First-principles data

GGA-PBEsol gives the (101) surface of V4Fe5Al in P4/mmm (11.1 Å film) (remark: doubtful) a maximum site-projected spin moment of 1.633 μB.
LDA+U gives the (100) surface of MnAuO3 in P21/m (17.8 Å film) (remark: not the ground state) a maximum site-projected spin moment of 3.798 μB.
GGA-PBEsol gives the (0001) surface plane of hexagonal TbH₃O₃ (t_film = 7.0 Å) a maximum site-projected spin moment of 5.872 μB.
HSE predicts that the (112̄0) surface plane of rhombohedral NiAgF₂ in No. 166 (t_film = 5.8 Å) has a maximum site-projected spin moment of 1.785 μB.
HSEsol gives rhombohedral NaHoS₂ in No. 166 (remark: not the ground state) a maximum site-projected spin moment of 3.952 μB.
HSE gives the (101̄0) surface plane of wurtzite manganese selenide (t_film = 10.8 Å) (remark: not the ground state) a maximum site-projected spin moment of 4.558 μB.
HSE predicts that trigonal MnPd₂O₆ in No. 162 has a maximum site-projected spin moment of 2.831 μB.
GGA-PBEsol gives the (010) surface plane of monoclinic dysprosium tantalate (DyTaO₄) in No. 13 (t_film = 10.9 Å) (remark: not the ground state) a maximum site-projected spin moment of 4.852 μB.
BLYP predicts that monoclinic copper(II) orthovanadate (Cu₃V₂O₈) in No. 14 (remark: not the ground state; doubtful: the moment doesn't fit the electron count, so bands are partly filled on this k-mesh) has a maximum site-projected spin moment of 0.494 μB.
HSE gives tetragonal Sr₂FeAlO₆ in No. 123 a maximum site-projected spin moment of 3.208 μB.
PBEsol+SOC predicts that V_Gd⁰ in hexagonal CsGdS₂ in No. 194 (32 atoms per supercell) (remark: doubtful) has a maximum site-projected spin moment of 6.732 μB and a largest absolute orbital contribution to an atom's magnetic moment of 0.034 μB.
r²SCAN predicts that the (010) surface plane of orthorhombic LaCrSe₃ in No. 62 (t_film = 5.9 Å) has a maximum site-projected spin moment of 3.177 μB.